Simulation summary

Q: What does r²SCAN+rVV10 with HSE06 band edges give for interstitial B in GeAsSe [Pnna] (in the growth that favours it most, with chemical potentials relative to the elements of -0.22 eV for B) (remark: a lower state may be missing; the guest may have taken a host atom's site; not checked against measurements)?
A: The formation energy in the +1 charge state with the Fermi level at the valence band maximum is 1.18 eV and the defect formation energy at mid-gap is 2.31 eV.

Q: What does r²SCAN+rVV10 give for iPrOH adsorbed on bare Ir(111) (non-dissociative adsorption, θ = 0.98 nm⁻²)?
A: The net Bader charge of the adsorbate is 0.10 e and the Δφ upon adsorption is -1.11 eV.

Q: What does binary-encounter-Bethe (BEB) theory on Hartree-Fock orbitals with an ωB97M-V threshold give for gaseous Ni(OH)(Me-amd) (name: (N,N'-dimethylacetamidinato)(hydroxo)nickel) (remark: not checked against measurements; Hartree-Fock's electronic state may differ from DFT's)?
A: The maximum total ionisation cross section by electron impact is 17.9 Å² and the electron energy at the ionization cross section maximum is 86 eV.

Q: What does transition-state theory on ωB97M-V//r²SCAN+rVV10 give for the reaction O-H* + Ru(EtCp)2 → O-Ru(EtCp)* + EtCpH (Ru(EtCp)2 = bis(ethylcyclopentadienyl)ruthenium) at a full inhibitor layer of (dimethylamino)trimethylsilane (bound by SiMe3(NMe2) + H* → SiC3H9* + C2H7N; 3.0 per nm²) on m-ZrO2(-111) hydroxylated with 4.5 bridging OH nm⁻² (lateral cell area 1.33 nm², under 10 Pa of gas) (remark: not checked against measurements; from a constrained structure, not a true saddle; with estimated vibrations)?
A: The Arrhenius activation energy for reaction from the adsorbed state (250 °C) is 6.27 eV, the log k (base 10, k in s⁻¹) for the surface reaction from the adsorbed state at 250 °C is -47.9 and the base-10 logarithm of the reactive sticking coefficient, 250 °C is -60.6.

Q: What does RPBE//rev-vdW-DF2 give for NH3* + F* → NH2* + HF* on Si-terminated NbSi2(10-12) (remark: not checked against measurements)?
A: The ΔE_rxn (species adsorbed separately) is 0.56 eV.

Task: estimate the CCSD(T)//PBE0-D3(BJ) result for the gas-phase reaction Rh(acac)(C2H4)2 + H2 → RhH(C2H4)2 + Hacac (acac: acetylacetonato) (remark: not checked against measurements; the saddle lies below the separated products; oxidative addition wasn't searched).
Answer: enthalpy of activation at 298 K (one step, relative to separated reactants) 126.3 kJ mol⁻¹

Q: What does RPBE//rev-vdW-DF2 give for Mo(CO)(NO)* → Mo(NO)* + CO* on Mo(321) (remark: a lower path, on which other bonds change too, may exist)?
A: The forward activation barrier from the adsorbed reactant is 0.98 eV.

Task: estimate the PBEsol ΔSCF on r²SCAN geometries result for a Zr atom (bonded to 7 O at 2.12 to 2.38 Å; 3.3 Å into the monoclinic ZrO2(010) from the electrode's outer plane) in a stack of (010)-oriented monoclinic ZrO2 between two (001)-oriented TiN electrodes with O added at an areal density of 5.5 nm⁻² (remark: atoms' shifts narrowly missed their lab check; one small model of the interface; a final state screened by an electron from the metal, up to 1 eV under the poorly screened one; the oxide's binding energies are probably too high).
Answer: Zr 3d BE shift vs. ZrF4(g) (solid from E_F, gas from E_vac) -8.91 eV